{"formula": "SnSiO4", "sg": "Cmmm", "case": "+1% biaxial strain in the (010) plane", "xc": "DFT (PBE)", "energy difference ΔE with respect to the unstrained lattice [meV/atom]": 3.903, "half-trace of the in-plane stress tensor (compression negative) [GPa]": 6.380}